Computed values

At the r²SCAN level, CuCs2Fr2Br3 [#65] shows a highest zone-center phonon frequency of the computed cell of 78.52 cm⁻¹ and an alloy formation enthalpy from the Cmmm parent compounds Fr4CuBr3 and Cs4CuBr3 of 0.219 meV/atom.
According to SevenNet-l3i5 (machine-learned potential), InBr [#63] has a highest zone-center phonon frequency of the computed cell of 80.98 cm⁻¹.
According to r2SCAN+D3(BJ), In2TeSe [P1] has a highest zone-center phonon frequency of the computed cell of 208.1 cm⁻¹ and an alloy formation enthalpy from the C2/m parent compounds InSe and InTe of 12.63 meV/atom.
At the r²SCAN level, Na2TiF6 [P-31m] shows a highest zone-center phonon frequency of the computed cell of 604.0 cm⁻¹.
At the r²SCAN level, LiAgBiAsO6 [R3] shows a highest zone-center phonon frequency of the computed cell of 654.6 cm⁻¹.
At the BEEF-vdW level, Ca4SeSF4 [Cmmm] shows a highest zone-center phonon frequency of the computed cell of 383.9 cm⁻¹.
At the PET-OMat-S (machine-learned potential) level, CoAs [#62] shows a highest zone-center phonon frequency of the computed cell of 293.5 cm⁻¹.
At the PBEsol level, SiGeO4 [I-4] (1 + 1 superlattice) shows a highest zone-center phonon frequency of the computed cell of 996.8 cm⁻¹.
According to r²SCAN, Sn2Si3Ge3 [Pm] has a highest zone-center phonon frequency of the computed cell of 393.9 cm⁻¹ and an alloy formation enthalpy from the Pmn21 parent compounds SnGe3 and SnSi3 of 9.113 meV/atom.
According to HSE06, Sn2Mg2P3Sb [#5] has a highest zone-center phonon frequency of the computed cell of 352.2 cm⁻¹.
At the r²SCAN level, stannite Cu2ZnGeSe4 [I-42m] shows a highest zone-center phonon frequency of the computed cell of 276.6 cm⁻¹.
According to HSE06, CsPbSb [P3m1] has a highest zone-center phonon frequency of the computed cell of 137.9 cm⁻¹.
At the PET-MAD-S 1.6 (machine-learned potential) level, AlAg2SrGe [#5] shows a highest zone-center phonon frequency of the computed cell of 262.9 cm⁻¹.
According to HSE06, InAlSi2O7 [#5] has a highest zone-center phonon frequency of the computed cell of 1106 cm⁻¹ and an alloy formation enthalpy from the C2/m parent compounds In2Si2O7 and Al2Si2O7 of -2.439 meV/atom.
According to r²SCAN, Rb2NbSeBr5 [I4mm] has a highest zone-center phonon frequency of the computed cell of 343.2 cm⁻¹.
According to r²SCAN, CdBeSe2 [#31] has a highest zone-center phonon frequency of the computed cell of 512.1 cm⁻¹.